DFT results

[hybrid DFT (HSE06)] Pd2Ga2Al [#164]: calculated band gap = 0.0 eV